Calculated properties

Formula & System & Functional & Remark & Segregation energy from a substitutional site in bulk Rh (negative if bound) (most stable site) [eV] \\
\hline
P-doped Σ7 (321)[$\bar{1}$11] symmetric tilt grain boundary in fcc Rh & 0.81 nm² per solute atom & GGA-PBEsol & the same calculation in r2SCAN missed its lab check & -1.66 \\